First-principles data

Compound  Space group  System  Theory  Work function [eV]
(001)-oriented ThSiTe surface  I4/mmm  -  r²SCAN  5.07
(110)-oriented Sc3ZnO surface  Pm-3m  -  r²SCAN  2.79
(13-1)-oriented Y6Te2S surface  P2_1/c  -  r²SCAN  2.98
Co2Al5  P63/mmc  (0001) surface, no spin  r²SCAN  3.73
(110)-oriented Mn2CoSn3 surface  Cmmm  -  r²SCAN  4.33
(10-10)-oriented ZrAgZn surface  P6_3/mmc  -  r²SCAN  4.82
InZr4N3  P63/mmc  (10-10) surface  r²SCAN  3.11
Sc6AsS5  C2/m  (10-1) surface  r²SCAN  2.84
(012)-oriented SrCoGa4 surface  Pmma  NSP calculation  GGA-PBEsol  3.82
YGa3  P63/mmc  (30-31) surface  r²SCAN  4.24
(041)-oriented Mn2Pd5Zn surface  Pbam  -  r²SCAN  4.60
(101)-oriented TiIrGe surface  Pnma  -  r²SCAN  4.25
Ce2CoSi2  C2/m  (001) surface  r²SCAN  2.80
Gd2Co2Zn  Immm  (001) surface  r²SCAN  2.43
Y4N3  R-3m  (0001) surface  r²SCAN+rVV10  4.40
(0001)-oriented Ca5CuPb3 surface  P6_3/mcm  -  GGA-PBEsol  2.97
(011)-oriented Hf3InN surface  Cmcm  -  r²SCAN  3.77
(401)-oriented BaRhCd surface  C2/m  -  r²SCAN  2.91
Ti3ZnN  Cmcm  (010) surface  r²SCAN+rVV10  4.09
(010)-oriented Hf3Si surface  Cmcm  -  r²SCAN  3.90
(101)-oriented V2BC surface  Cmcm  -  GGA-PBEsol  4.52
Ru3Ge7  Im-3m  (211) surface  GGA-PBEsol  4.54
(11-20)-oriented Y3Rh4Hg surface  R-3m  -  r²SCAN  3.71
(21-31)-oriented SrZn5 surface  P6/mmm  -  r²SCAN  3.60
(0001)-oriented Hf5Sn3 surface  P6_3/mcm  -  r²SCAN+rVV10  3.48
Co3InN  Pm-3m  (310) surface  r²SCAN  4.28
(31-1)-oriented Mg4CuIn surface  C2/c  -  r²SCAN  3.90
Ag3Cd2  C2/m  (21-1) surface  r²SCAN  4.42
(101)-oriented Ca2Pt2In surface  C2/c  -  r²SCAN  3.47
(210)-oriented CaPdGa surface  Pnma  -  r²SCAN  3.25
(01-13)-oriented SnTe2 surface  P-3m1  -  r²SCAN  5.32
(010)-oriented NbTe5 surface  Cmcm  -  r²SCAN+rVV10  4.24